Simulation summary

ordered WSe1.5S0.5 [Cmce] | DFT-HSE06 | theoretical band gap: 1.68 eV